Computed values

HISS run on HfZr2Ni (space group P4/mmm) finished: cell volume per atom = 19.5 Å³ per atom
r²SCAN+rVV10 run on Sr2MnSnO6 (space group I4/m) finished: formation energy from the elements = -2.61 eV atom⁻¹
r²SCAN+D3(BJ) run on Ga3AlP2As2 (space group Pmm2), under 1 GPa (remark: without LO-TO splitting) finished: highest-frequency Γ mode without LO–TO splitting = 440 cm⁻¹
DFT-r2SCAN run on ZrPtNi4 (space group F-43m), under 2.5 GPa (remark: without LO-TO splitting) finished: highest-frequency Γ mode without LO–TO splitting = 385 cm⁻¹
DFT-HSE06 run on wurtzite AlAs (space group P63mc) (remark: doubtful: it includes the strain energy of another functional's geometry) finished: formation energy from the elements = -0.64 eV atom⁻¹; vs experiment: AlAs (F-43m): formation enthalpy -27.8 kcal/mol (298 K)
rVV10 run on CoSF (space group P3m1) finished: cell volume per atom = 13.9 Å³ per atom
HSE06+D3(BJ) run on In6Te5S (space group Cm) finished: calculated bandgap energy = 1.04 eV
DFT-PBEsol run on Y2RuNi (space group P4/mmm) (remark: without LO-TO splitting) finished: highest-frequency Γ mode without LO–TO splitting = 223 cm⁻¹
DFT-PBEsol run on BaSrCu2Ga2 (space group P-3m1), on the lattice of BaSrPd2Ga2 (remark: doubtful) finished: c-axis Drude plasma frequency = 3.296 eV
DFT (LDA) run on AuSi (space group Pnma), lattice fixed to that of AuAl finished: density of states N(E) averaged over approximately E_F ± 0.2 eV = 0.378 states/eV per atom
PET-OMAD-S (machine-learned potential) run on SrMg2N2 (space group P-3m1) finished: isotropic average of the lattice thermal conductivity tensor at 300 K = 10.77 W/mK, lattice thermal conductivity perpendicular to the c axis at 300 K = 12.14 W/mK, c-axis component of the lattice thermal conductivity tensor at 300 K = 8.035 W/mK, κ_l,avg (300 K, no isotope scattering) = 10.96 W/mK
r²SCAN+SOC run on Al2SbAs (space group P4/mmm), uniaxial strain ∥ [110]: +1.2% finished: cell volume per atom = 21.1 Å³ per atom
vdW-DF-cx run on CsOsF6 (space group R-3) finished: cell volume per atom = 18.2 Å³ per atom
DFT (LDA) run on Al8P5Sb3 (space group Pm) finished: calculated direct band gap = 0.419 eV
HISS run on Y2TiRh3 (space group P4/mmm) finished: density of states N(E) averaged over approximately E_F ± 0.2 eV = 0.447 states/eV per atom
DFT-r2SCAN run on Y4VP2Se (space group P2/m) (remark: without LO-TO splitting) finished: highest-frequency Γ mode without LO–TO splitting = 307 cm⁻¹
DFT-PBEsol run on NiCuTe (space group F-43m), -3% (001) biaxial strain finished: cell volume per atom = 16.0 Å³ per atom
r²SCAN+SOC run on Ti4CP2N (space group P-3m1) finished: cell volume per atom = 12.4 Å³ per atom
HISS run on NiAgIn4 (space group P4/mmm) finished: cell volume per atom = 21.5 Å³ per atom
PET-OMAD-S (machine-learned potential) run on CdSiP2 (space group I-42d), under uniaxial strain of +1.5% in the [100] direction, other dimensions fixed finished: frequency of the lowest Γ-point optical mode (negative values denote imaginary frequencies) = 64.12 cm⁻¹
WC run on CaGeN (space group P4/nmm) (remark: without LO-TO splitting) finished: highest-frequency Γ mode without LO–TO splitting = 714 cm⁻¹
DFT-r2SCAN run on Ag4Zn2InGa (space group Cmmm), uniaxial strain ∥ [001]: -0.75% finished: cell volume per atom = 17.0 Å³ per atom
r²SCAN+rVV10 run on SrAl4 (space group I4/mmm), lattice fixed to that of SrMg4 finished: density of states N(E) averaged over approximately E_F ± 0.2 eV = 0.546 states/eV per atom
DFT-r2SCAN run on Cu5InTe (space group P4/mmm), lattice fixed to that of Ni5InTe finished: ρ_ab (phonon-limited, 300 K) = 10.11 uOhm cm, ρ_c (phonon-limited, 300 K) = 13.64 uOhm cm, e-ph coupling constant = 0.237, mean free path l_e of conduction electrons at 300 K = 14.56 nm